DFT results

Within r2SCAN+rVV10, (H3O)NO3·2H2O (P212121) is found to have a CBM effective mass of 7.20 m_e.

orthorhombic Na₂Y(CO₃)F₃ (Pbca, no. 61) was studied in r2SCAN, where its CBM effective mass equals 0.75 m_e.

Within r2SCAN+U+rVV10, rhombohedral Li₂HgMnBr₆ (R3, no. 146) is found to have a CBM effective mass of 0.52 m_e.

trigonal TbTmCF₂ (P3m1, no. 156) was studied in r2SCAN, where its CBM effective mass equals 0.56 m_e.

β-K2CO3 (C2/c) was studied in r2SCAN, where its CBM effective mass equals 0.60 m_e.

Within r2SCAN, cubic K₂CePuO₆ (Fm3̄m, no. 225) is found to have a CBM effective mass of 22.00 m_e.

monoclinic C₄H₁₈B₂P₂ (P2₁/c, no. 14) was studied in r2SCAN+rVV10, where its CBM effective mass equals 1.40 m_e.

tetragonal TlBaUSe₄ (I4mm, no. 107) was studied in r2SCAN+rVV10, where its CBM effective mass equals 3.40 m_e.

rhombohedral Rb₄HoTm₃Se₈ (R3̄m, no. 166) was studied in r2SCAN+rVV10, where its CBM effective mass equals 0.51 m_e.

Within r2SCAN, cubic Ag₂HfTeO₆ (Fm3̄m, no. 225) is found to have a CBM effective mass of 0.33 m_e.

Within r2SCAN, cubic Ca₄Mg₄Fe₃H₂₂ (P4̄3m, no. 215) is found to have a CBM effective mass of 0.94 m_e.

monoclinic PdPtS₄ (C2/m, no. 12) was studied in r2SCAN+rVV10, where its CBM effective mass equals 0.55 m_e.

trigonal Pa(HPO₃)₂ (P3̄m1, no. 164) was studied in r2SCAN+rVV10, where its CBM effective mass equals 5.40 m_e.

rhombohedral Li₂MoCl₆ (R3̄, no. 148) was studied in r2SCAN+U+rVV10, where its CBM effective mass equals 2.20 m_e.

rhombohedral NaYIn₄S₈ (R3m, no. 160) was studied in r2SCAN, where its CBM effective mass equals 0.16 m_e.

Within r2SCAN+U, trigonal KFePdF₆ (P312, no. 149) is found to have a CBM effective mass of 22.00 m_e.